DFT results

Crystal, Space group, Case, Functional, Remark, Result
Ni2Al3, P-3m1, "Be migration by the vacancy mechanism, on Ni's site, paired with a vacancy of Ni, rich limits set by the pure elements or spontaneous vacancies, ignoring other compounds", optB86b-vdW on r2SCAN geometries, "the same calculation in r2SCAN missed its lab check; the whole cell distorts, so it may depend on the cell's size; an upper bound; diffusion in real samples may be far faster", activation energy for diffusion including vacancy formation in the nickel-rich limit 4.34 eV; activation energy for diffusion including vacancy formation in the aluminum-rich limit 2.80 eV
Nb, Im-3m, "Ir migration by the vacancy mechanism, on Nb's site, paired with a vacancy of Nb", RPBE on r2SCAN geometries, the same calculation in r2SCAN missed its lab check on differences between solutes, Q with thermal equilibrium vacancies 4.15 eV; extrinsic diffusion activation energy (fixed vacancy concentration) 1.54 eV
MoN, Pnma, "vanadium diffusing by the vacancy mechanism, substituting for Mo, with an Mo vacancy partner, cell setting b < c < a, rich conditions bounded by the elemental phases or by spontaneous vacancy formation, other compounds neglected", RPBE on r2SCAN geometries, "the same calculation in r2SCAN missed its lab check; the perfect host can distort, which makes this less sure; diffusion in real samples may be far faster", activation energy for diffusion including vacancy formation in the molybdenum-rich limit 2.81 eV; activation energy for diffusion including vacancy formation in the nitrogen-rich limit 2.37 eV
AuAl2, Fm-3m, "Sb migration by the vacancy mechanism, on Al's site, paired with a vacancy of Al, rich limits set by the pure elements or spontaneous vacancies, ignoring other compounds", r²SCAN, this method missed its lab check; diffusion in real samples may be far faster, activation energy for diffusion including vacancy formation in the gold-rich limit 1.93 eV; activation energy for diffusion including vacancy formation in the aluminum-rich limit 2.66 eV
WSi2, I4/mmm, "Pd migration by the vacancy mechanism, on W's site, paired with a vacancy of W, rich limits set by the pure elements or spontaneous vacancies, ignoring other compounds", RPBE on r2SCAN geometries, the same calculation in r2SCAN missed its lab check; may not be converged with the cell's size; an upper bound; diffusion in real samples may be far faster, activation energy for diffusion including vacancy formation in the tungsten-rich limit 8.88 eV; activation energy for diffusion including vacancy formation in the silicon-rich limit 7.97 eV
TaN, P-62m, "Si migration by the vacancy mechanism, on Ta's site, paired with a vacancy of Ta, rich limits set by the pure elements or spontaneous vacancies, ignoring other compounds", RPBE on r2SCAN geometries, the same calculation in r2SCAN missed its lab check; may not be converged with the cell's size; diffusion in real samples may be far faster, activation energy for diffusion including vacancy formation in the tantalum-rich limit 6.16 eV; activation energy for diffusion including vacancy formation in the nitrogen-rich limit 4.19 eV
ScAl, Pm-3m, "Be diffusing by the vacancy mechanism, substitutional on the Sc site, paired with a Sc vacancy, chemical potentials limited by the elemental phases or spontaneous vacancy formation, competing compounds neglected", optB86b-vdW on r2SCAN geometries, "the same calculation in r2SCAN missed its lab check; the whole cell distorts, so it may depend on the cell's size; may not be converged with the cell's size; an upper bound; diffusion in real samples may be far faster", activation energy for diffusion including vacancy formation in the scandium-rich limit 2.50 eV; activation energy for diffusion including vacancy formation in the aluminum-rich limit 1.55 eV
RuSi, Pm-3m, "Be migration by the vacancy mechanism, on Ru's site, paired with a vacancy of Ru, rich limits set by the pure elements or spontaneous vacancies, ignoring other compounds", RPBE on r2SCAN geometries, the same calculation in r2SCAN missed its lab check; an upper bound; diffusion in real samples may be far faster, activation energy for diffusion including vacancy formation in the ruthenium-rich limit 4.00 eV; activation energy for diffusion including vacancy formation in the silicon-rich limit 3.53 eV
Ru2Al3, I4/mmm, "Si diffusing by the vacancy mechanism, substitutional on the Al site, paired with an Al vacancy, chemical potentials limited by the elemental phases or spontaneous vacancy formation, competing compounds neglected", RPBE on r2SCAN geometries, the same calculation in r2SCAN missed its lab check; diffusion in real samples may be far faster, activation energy for diffusion including vacancy formation in the ruthenium-rich limit 2.83 eV; activation energy for diffusion including vacancy formation in the aluminum-rich limit 3.95 eV
Au, Fm-3m, "Co migration by the vacancy mechanism, on Au's site, paired with a vacancy of Au", RPBE on r2SCAN geometries, the same calculation in r2SCAN missed its lab check on differences between solutes, Q with thermal equilibrium vacancies 0.92 eV; extrinsic diffusion activation energy (fixed vacancy concentration) 0.63 eV
NbN, P-6m2, "Ag diffusing by the vacancy mechanism, substitutional on the Nb site, paired with a Nb vacancy, chemical potentials limited by the elemental phases or spontaneous vacancy formation, competing compounds neglected", RPBE on r2SCAN geometries, the same calculation in r2SCAN missed its lab check; diffusion in real samples may be far faster, activation energy for diffusion including vacancy formation in the niobium-rich limit 5.19 eV; activation energy for diffusion including vacancy formation in the nitrogen-rich limit 3.28 eV
TiTaN2, I41/amd, "Mn diffusing by the vacancy mechanism, ordered-alloy cell, substitutional defect at N as a complex with a N monovacancy", r²SCAN, this method missed its lab check; a lower path may be missing; diffusion in real samples may be far faster, "activation energy of diffusion with equilibrium vacancies, referenced to N2 3.69 eV"
RhAl, Pm-3m, "Mn diffusing by the vacancy mechanism, substitutional on the Al site, paired with an Al vacancy, chemical potentials limited by the elemental phases or spontaneous vacancy formation, competing compounds neglected", RPBE on r2SCAN geometries, the same calculation in r2SCAN missed its lab check; diffusion in real samples may be far faster, activation energy for diffusion including vacancy formation in the rhodium-rich limit 2.46 eV; activation energy for diffusion including vacancy formation in the aluminum-rich limit 4.04 eV
TaC, Fm-3m, "La diffusing by the vacancy mechanism, substitutional on the Ta site, paired with a Ta vacancy, chemical potentials limited by the elemental phases or spontaneous vacancy formation, competing compounds neglected", RPBE on r2SCAN geometries, the same calculation in r2SCAN missed its lab check; diffusion in real samples may be far faster, activation energy for diffusion including vacancy formation in the tantalum-rich limit 7.25 eV; activation energy for diffusion including vacancy formation in the carbon-rich limit 6.83 eV